formula  space group  system  functional  volume per atom [A^3/atom]
zinc-blende BeS  F-43m  +1% uniaxial strain along [001]  r2SCAN  15
TiRuFeGe  F-43m  -  PET-OMat-S (machine-learned potential)  13
TiMoSi$_3$C$_5$  P3m1  +1% biaxial strain in the (0001) plane  PBEsol  11
CaHN  I4mm  -  OFR2  11